Computed values

Task: estimate the transition-state theory on rev-vdW-DF2//r2SCAN+rVV10 result for HfCl4 adsorbed on a full inhibitor layer of aniline (bound by aniline → C6H6N* + ½ H2; 2.7 per nm²) on clean (110) facet of W (1.48 nm² supercell, gas pressure 10 Pa) (remark: not checked against measurements; with estimated vibrations).
Answer: log10(equilibrium coverage) of the molecularly adsorbed species at 250 °C, as a fraction of sites and with reactions neglected -9.3

Q: What does RPBE//r2SCAN+rVV10 give for the reaction Ru(dmbd)(CO)3 → Ru(dmbd)(CO)2* + CO* (Ru(dmbd)(CO)3 = tricarbonyl(2,3-dimethylbutadiene)ruthenium) on pristine NiAl(110) (0.92 nm² supercell) (remark: r2SCAN+rVV10 missed its lab check on barriers; a higher saddle may lie on the way; the adsorbed molecule has a nearly broken bond)?
A: The transition-state energy relative to the adsorbed state is 0.01 eV.

Task: estimate the transition-state theory on HSE06-D3(BJ)//r2SCAN+rVV10 result for tetrakis(dimethylamido)hafnium adsorbed on a full inhibitor layer of (dimethylamino)trimethylsilane (bound by SiMe3(NMe2) + H* → SiC3H9* + C2H7N; 3.3 per nm²), less one molecule per cell, on Si0.5Ge0.5(100), with OH on each dimer's Si and H on its Ge, on alternate sides of the row (1.22 nm² cell, gas at 10 Pa) (remark: not checked against measurements; one random arrangement of the alloy; with estimated vibrations).
Answer: log10(equilibrium coverage) of the molecularly adsorbed species at 250 °C, as a fraction of sites and with reactions neglected -7.9

Task: estimate the rev-vdW-DF2//r2SCAN+rVV10 result for the reaction O-[C4H12NSi]* + Mo(NMe2)4 → O-Mo(NMe2)3* + [C4H12NSi]NMe2 (Mo(NMe2)4 = tetrakis(dimethylamido)molybdenum) at a full inhibitor layer of bis(dimethylamino)dimethylsilane (bound by SiMe2(NMe2)2 + H* → SiC4H12N* + C2H7N; 2.1 per nm²) on amorphous SiO2 with 4.1 OH per nm² (1.45 nm² cell) (remark: not checked against measurements; one patch of a glass that a learned potential made; the slab has a lower form).
Answer: ΔE_rxn (separated reactants → separated products) 0.41 eV

Task: estimate the ωB97M-V//r2SCAN+rVV10 result for the reaction O-H* + InCp → O-In* + CpH (InCp = (cyclopentadienyl)indium) at a full inhibitor layer of (dimethylamino)trimethylsilane (bound by SiMe3(NMe2) + H* → SiC3H9* + C2H7N; 2.5 per nm²), less one molecule per cell, on amorphous HfO2 film surface with an areal OH density of 6.7/nm² (1.19 nm² supercell) (remark: not checked against measurements; one patch of a glass that a learned potential made).
Answer: E_TS − E(separated reactants) 0.22 eV, transition-state energy relative to the adsorbed state 1.07 eV, shift of the transition-state energy by the inhibitor, inhibited less uninhibited surface, each at its best site 0.06 eV, energy of the adsorbed products relative to the separated reactants -0.67 eV and ΔE_rxn (separated reactants → separated products) -0.12 eV

Task: estimate the r2SCAN+rVV10 result for the reaction [C8H20NSi]* + Hf(NMe2)4 → NMe2* + [C8H20NSi]Hf(NMe2)3* (Hf(NMe2)4 = tetrakis(dimethylamido)hafnium) at a full inhibitor layer of butyl(dimethylamino)dimethylsilane (bound by SiMe2(nBu)(NMe2) → SiC8H20N* + ½ H2; 1.9 per nm²), less one molecule per cell, on clean (0001) facet of Ru (1.57 nm² supercell) (remark: not checked against measurements; from a constrained structure, not a true saddle).
Answer: E_TS − E(separated reactants) 0.39 eV and transition-state energy relative to the adsorbed state 2.77 eV

Q: What does transition-state theory on HSE06-D3(BJ)//r2SCAN+rVV10 give for the reaction Si-H* + MoO2Cl2 → Si-(MoO2Cl2·H)* on (NH2 + H)/Si(100)-(2×1) (1 NH2 and 1 H per dimer, all NH2 on the same side of the row) (1.18 nm² supercell, gas pressure 10 Pa) (remark: r2SCAN+rVV10 missed its lab check on sticking probabilities; an approximate top, which may be no true saddle; the product can fall back, so it assumes a further step that takes 1 s)?
A: The base-10 logarithm of the per-site net rate in s⁻¹ at 150 °C, assuming no competing reactions is 1.4, the base-10 logarithm of the per-site net rate in s⁻¹ at 250 °C, assuming no competing reactions is -0.7, the base-10 logarithm of the per-site net rate in s⁻¹ at 350 °C, assuming no competing reactions is -3.0 and the base-10 logarithm of the per-site net rate in s⁻¹ at 450 °C, assuming no competing reactions is -4.6.

Task: estimate the transition-state theory on optB88-vdW//r2SCAN+rVV10 result for the reaction [C8H17O3P]H* + Ru(EtCp)2 → [C8H17O3P]Ru(EtCp)* + EtCpH (Ru(EtCp)2 = bis(ethylcyclopentadienyl)ruthenium) at a full inhibitor layer of octylphosphonic acid (bound by OctPO3H2 + NH2* → PC8H18O3* + NH3; 4.3 per nm²), less one molecule per cell, on a-Si3N4 slab terminated by NH2 (4.3 nm⁻²) and NH (4.3 nm⁻²) (1.16 nm² supercell, gas pressure 10 Pa) (remark: not checked against measurements; its edge-sharing tetrahedra may be unusually reactive; one patch of a glass that a learned potential made; the reference layer relaxed to a lower form; the separated products may be too high; the slab has a lower form; with estimated vibrations).
Answer: Arrhenius desorption energy E_des of the gaseous product, T = 250 °C 1.91 eV and log10 of the rate coefficient for desorption of the gaseous product in s⁻¹ at 250 °C 0.3

Task: estimate the transition-state theory on r2SCAN+rVV10 result for the reaction MoO2Cl2 → MoO2Cl* + Cl* at a full inhibitor layer of butylphosphonic acid (bound by BuPO3H2 → PC4H10O3* + ½ H2; 5.4 per nm²) on clean (0001) facet of Co (1.47 nm² supercell, gas pressure 10 Pa) (remark: not checked against measurements; from a constrained structure, not a true saddle; the inhibitors move aside, over an unknown barrier; the top may be a constrained point on the way into the layer; with estimated vibrations).
Answer: log₁₀ of the Arrhenius prefactor for the surface reaction starting from the adsorbed state, in s⁻¹, at 400 °C 12.8 and log10 k_fwd (k_fwd in s⁻¹, adsorbed reactant) at 400 °C -8.2

Q: What does transition-state theory on r2SCAN+rVV10 give for MoO2Cl2 adsorbed on bare WC(0001), ending in W (0.88 nm² cell, gas at 10 Pa) (remark: not checked against measurements; a bond of the adsorbed molecule is much longer than in the gas; a lower, reacted state exists; a structure isn't fully relaxed)?
A: The log10(equilibrium coverage) of the molecularly adsorbed species at 250 °C, as a fraction of sites and with reactions neglected is 0.0.

Task: estimate the transition-state theory on rev-vdW-DF2//r2SCAN+rVV10 result for the reaction C8H11O2Si* + H* → C6H6 + C2H6O2Si* at a full inhibitor layer of trimethoxy(phenyl)silane (bound by SiPh(OMe)3 + H* → SiC8H11O2* + CH4O; 1.8 per nm²) on amorphous Al2O3 with 7.2 OH per nm² (1.11 nm² cell) (remark: r2SCAN+rVV10 missed its lab check on layers' densities and losses; one patch of a glass that a learned potential made; the slab has a lower form; with estimated vibrations).
Answer: base-10 logarithm of the per-site net rate in s⁻¹ at 150 °C, assuming no competing reactions -4.0, base-10 logarithm of the per-site net rate in s⁻¹ at 250 °C, assuming no competing reactions -0.8, base-10 logarithm of the per-site net rate in s⁻¹ at 350 °C, assuming no competing reactions 1.4 and base-10 logarithm of the per-site net rate in s⁻¹ at 450 °C, assuming no competing reactions 2.9

Q: What does r2SCAN+rVV10 give for the reaction HfCp(NMe2)3 → Hf(NMe2)3* + C5H5* (HfCp(NMe2)3 = (cyclopentadienyl)tris(dimethylamido)hafnium) on bare Cu(100) (1.01 nm² cell)?
A: The lower bound on the magnitude of the imaginary vibrational frequency at the transition state is 62 cm⁻¹ and the zero-point vibrational energy (ZPVE) correction to the transition-state energy vs separated reactants is -0.02 eV.

Task: estimate the transition-state theory on r2SCAN+rVV10 result for dicarbonyl(cyclopentadienyl)(ethyl)ruthenium adsorbed on a full inhibitor layer of aniline (bound by aniline → C6H6N* + ½ H2; 4.5 per nm²), less one molecule per cell, on bare TiN(100) (1.78 nm² cell, gas at 10 Pa) (remark: not checked against measurements; with estimated vibrations).
Answer: log10(equilibrium coverage) of the molecularly adsorbed species at 250 °C, as a fraction of sites and with reactions neglected -6.1

Q: What does optB88-vdW//r2SCAN+rVV10 give for the reaction Ru(EtCp)2 → Ru(EtCp)* + EtCp* (Ru(EtCp)2 = bis(ethylcyclopentadienyl)ruthenium) at a full inhibitor layer of aniline (bound by aniline → C6H6N* + ½ H2; 3.0 per nm²) on clean (111) facet of Rh (0.99 nm² supercell) (remark: not checked against measurements; an unconfirmed saddle; crowded by its periodic images; its electronic state is in doubt; r2SCAN+rVV10's magnetism here may be an artefact; the inhibitors move aside, over an unknown barrier)?
A: The transition-state energy relative to the adsorbed state is 3.96 eV.

Task: estimate the transition-state theory on HSE06-D3(BJ)//r2SCAN+rVV10 (no better than guessing on published processes) result for the initial uptake of SiCl4 with no inhibitor on bare Si(100), with buckled dimers (p(2×2)) versus amorphous Si3N4 with 4.3 NH2 and 4.3 NH per nm² (precursor gas at 10 Pa) (remark: r2SCAN+rVV10 missed its lab check on sticking probabilities; first steps on ideal surfaces, not a film's selectivity; one patch of a glass that a learned potential made; the slab has a lower form; this approach missed its lab check on selectivity; uptake on Si3N4 may be too low; uptake on bare Si may be too low).
Answer: log10 uptake rate ratio (bare Si to Si3N4) at 400 °C -0.3, log10 uptake rate ratio (bare Si to Si3N4) at 500 °C -0.2 and log10 uptake rate ratio (bare Si to Si3N4) at 600 °C -0.1

Q: What does rev-vdW-DF2//r2SCAN+rVV10 give for the reaction [C4H12O3Si]* + Mo(CO)6 → [C4H12O3Si]Mo(CO)5* + CO at a full inhibitor layer of butyltrihydroxysilane (bound by Si(nBu)(OH)3 → SiC4H11O3* + ½ H2; 5.2 per nm²) on clean (110) facet of Mo (1.54 nm² supercell) (remark: not checked against measurements; from a constrained structure, not a true saddle; the reference layer relaxed to a lower form)?
A: The E_TS − E(separated reactants) is 4.75 eV and the transition-state energy relative to the adsorbed state is 5.08 eV.